| crystal | space group | case | theory | remark | surface energy σ [J/m2] |
|---|---|---|---|---|---|
| Ag2HgGeTeS3 (001) surface | Cm | - | r²SCAN | may be polar | 0.7 |
| Ca4Al6O13 | I-43m | (111) surface | r²SCAN | may be polar | 1.6 |
| Cs2Ga6Ge3Te14 | P-3m1 | (10-10) surface | r2SCAN+rVV10 | - | 0.3 |
| TaNbB (150) surface | Cmcm | - | r2SCAN+rVV10 | - | 3.4 |
| Ag2CdSiO4 (101) surface | I-4 | - | r²SCAN | - | 0.6 |
| YCo3 (0001) surface | R-3m | - | r²SCAN | - | 1.6 |
| In3AsSe3 (31-1) surface | Cm | - | r2SCAN+rVV10 | - | 0.6 |
| BaSrCeZrO6 (100) surface | P-1 | - | r²SCAN | - | 1.1 |
| Cu2MnTe3 (111) surface | Fdd2 | - | r²SCAN | - | 0.3 |
| Fe3Ni (10-12) surface | P63/mmc | - | r²SCAN | perhaps lowered by a distortion | 2.3 |
| Fe2Ge3 (11-23) surface | R-3c | - | r²SCAN | - | 0.9 |
| Pb3Mn5V2O16 | P-3m1 | (0001) surface | r2SCAN+U | - | 0.7 |